At the r2SCAN+rVV10 level, ordered VTe₁.₅Se₀.₅ in #6 shows a largest spin moment within a sphere of 1.52 μB.